r2SCAN+rVV10 predicts that originally adsorbate-free Ge(100) with buckled dimer rows in p(2×2) order, with 3.1 Br nm⁻² added by adsorption (1.28 nm² cell) has a Q<sub>Bader</sub> (mean) of added Br bound to 1 Ge of -0.45 e and a ⟨d(Br–Ge)⟩ for added Br bonded to 1 Ge of 2.322 Å.
PBEsol on HSE06 geometries predicts that N on O's site in theta-Al2O3 (C2/m) (charge 0, spin 1/2, on the O site with 3 Al at a mean 1.79 Å, about Cs symmetry) has a spin population summed over all Al atoms of 0.01 electrons, a spin population summed over all N atoms of 0.78 electrons and a spin population summed over all O atoms of 0.21 electrons.
r2SCAN + one-dimensional multiphonon theory with HSE06 coupling predicts that silicon-site vanadium in 4H-SiC (on the quasi-cubic site of Si, net spin 0 μB at charge +1 and 1 μB at charge 0) (remark: such values missed their lab check badly, and real capture can be far faster) has a direct multiphonon-emission cross section for valence-band hole capture at room temperature, q = 0 of 1.1e-18 cm².
RPBE predicts that cluster of 5 Rh atoms on Ag(111) (lowest form found, unreacted with the surface) (remark: the same calculation in r2SCAN+rVV10 missed its lab check) has an energy per atom to break the cluster up completely into isolated adatoms on the surface of 1.20 eV, a binding energy of one atom to the rest of the adsorbed cluster, relative to an isolated adatom (positive if bound) of 1.52 eV, a ΔE per atom relative to bulk metal of 1.53 eV, a binding energy per atom relative to free atoms (positive = bound) of 3.45 eV and an energy required to break up into separate 3- and 2-atom clusters on the surface of 1.89 eV.
r2SCAN gives the bound C–vacancy pair, with the vacancy on the Al site, in cubic Co-Al compound CoAl (Pm-3m, #221) (C next to 4 Co and 1 Al, including the vacancy's formation, C taken from CH4 with release of H2, removed Al referred to the pure element) (remark: not checked against measurements; run without spin, though r2SCAN would give the crystal moments) a dissolution energy neglecting zero-point vibrations of 6.05 eV and a ZPE-corrected solution energy of 5.48 eV.
transition-state theory on optB88-vdW//r2SCAN+rVV10 predicts that tricarbonyl(trimethylenemethane)ruthenium adsorbed on a full inhibitor layer of acetylacetone (enol) (bound by Hacac + OH* → C5H7O2* + H2O; 2.8 per nm²) on Cu<sub>2</sub>O(100) model of the Cu native oxide, with 5.6 bridging OH sites per nm² (1.43 nm² cell, gas at 10 Pa) (remark: not checked against measurements; with estimated vibrations) has a log10 θ<sub>mol</sub>,eq (fractional, non-reactive) at 250 °C of -9.1.
rev-vdW-DF2 predicts that the reaction tmm* → CH2C(CH)CH2* + H* on Mo(111) (tmm: trimethylenemethane) has a r(C···H) of the scissile bond in the transition structure of 1.82 Å, a magnitude of the imaginary vibrational wavenumber at the saddle point, slab kept rigid of 614 cm^-1, a net charge on the adsorbate at the saddle point (Bader partitioning) of -1.37 e and a ZPE(TS) − ZPE(reactant state) of -0.16 eV.
r2SCAN + Kubo-Greenwood on PBEsol geometries predicts that anti-site disordering in tetragonal molybdenum silicide (MoSi<sub>2</sub>) (I4/mmm, #139) (long-range order parameter 0.50, where 1 is ordered and 0 random, atoms at rest, averaged over directions) (remark: not checked against measurements; the true value may be far higher, owing to localization; the host has few or slow carriers, so it may be off severalfold; run without spin, though such a defect may be magnetic; the lattice partly rebuilt itself on relaxing; a cell changed shape, which a film might not allow) has a residual electrical resistivity of 309 μΩ cm.